Calculated properties

At the DFT-PBEsol level, Cu on Ga's site in zinc-blende GaP in F-43m (charge -2) shows a nearest-neighbor Cu–P distance (4 P atoms) of 2.25 Å and a harmonic copper–phosphorus stretch constant for the 4 closest phosphorus atoms of 4.8 eV/Å².

At the DFT-PBEsol level, the Cu_Al defect in zincblende AlP (net charge -2 e) shows a nearest-neighbor Cu–P distance (4 P atoms) of 2.28 Å and a harmonic copper–phosphorus stretch constant for the 4 closest phosphorus atoms of 4.2 eV/Å².